Simulation summary

r2SCAN on HSE06 geometries run on m-hafnium oxide, N_O-Nb_Hf complex, charge -1, spin 1/2, on the O site with 4 Hf at a mean 2.20 Å, about C1 symmetry, nucleus: N with 1 Nb at 2.12 Å and 3 Hf at 2.12 to 2.17 Å, part of the defect, 2.12 Å from the atom with the most spin finished: ¹⁴N quadrupole coupling constant e²qQ/h = -0.84 MHz, Voronoi spin population of the atom = 0.018 electrons
HSE06 run on wurtzite aluminum nitride (P6_3mc), Y_Al-Va_N complex, charge +2, spin 1/2, about Cs symmetry, nucleus: N with 4 Al at 1.82 to 1.91 Å, 1.82 Å from the atom with the most spin, mean of 2 alike (remark: the sign means little, as η is near 1) finished: ¹⁴N quadrupole coupling constant e²qQ/h = -0.19 MHz, EFG asymmetry parameter η = 0.98
HSE06 run on wurtzite GaN (P63mc), Fe on Ga's site next to interstitial N, charge +1, spin 5/2, about C1 symmetry, nucleus: N with 1 N at 1.25 Å, 1 Fe at 1.90 Å and 1 Ga at 1.91 Å, part of the defect, 1.9 Å from the atom with the most spin (remark: a state with opposed spins is lower; not HSE06's ground state; the sign means little, as η is near 1) finished: ¹⁴N quadrupole coupling constant e²qQ/h = 1.32 MHz, EFG asymmetry parameter η = 0.95
r2SCAN on HSE06 geometries run on h-BN (P63/mmc), C on B's site next to a vacancy of B, at the measured lattice, charge -1, spin 1/2, about Cs symmetry, nucleus: N with 2 B at 1.38 to 1.40 Å, 2.52 Å from the atom with the most spin finished: ¹⁴N quadrupole coupling constant e²qQ/h = -0.83 MHz, Voronoi spin population of the atom = 0.427 electrons
r2SCAN on HSE06 geometries run on sinoite (disilicon dinitride oxide), Ni_Si, charge -2, spin 1, about C1 symmetry, nucleus: N with 2 Si at 1.65 Å and 1 Ni at 1.95 Å, 1.95 Å from the atom with the most spin, mean of 2 alike finished: ¹⁴N quadrupole coupling constant e²qQ/h = -1.42 MHz, Voronoi spin population of the atom = 0.073 electrons
HSE06 run on beta-silicon nitride, Os_Si, charge +2, spin 1, about Cs symmetry, nucleus: N with 2 Si at 1.76 to 1.79 Å and 1 Os at 1.86 Å, 1.86 Å from the atom with the most spin, mean of 2 alike (remark: the ground state is unsure; the sign means little, as η is near 1) finished: ¹⁴N quadrupole coupling constant e²qQ/h = -1.72 MHz, EFG asymmetry parameter η = 0.92